We ran r²SCAN on Sr₃(AsO₄)₂ (strontium arsenate) in P2₁/c and found that its electron effective mass for density of states calculations is 0.48 m_0, its electron effective density of states (Nc) at 300 K is 8.4e+18 cm⁻³, its spacing of the two lowest CBs is 1.33 eV, its effective mass of a hole (m*h) is 28 m_0, its mh* (DOS) is 28 m_0 and its effective density of states in the valence band at 300 K is 3.6e+21 cm⁻³.